Calculated properties

According to r²SCAN, one indium and one titanium atom with their lattice sites swapped in In2Ti2O7 [C2/m, #12] (charge: 0) has a formation energy of a close antisite pair of 1.27 eV.
At the r²SCAN+rVV10 level, one nitrogen and one oxygen atom with their lattice sites swapped in C9H17NO6 [P21, #4] (charge: 0) shows a formation energy of a close antisite pair of 1.27 eV.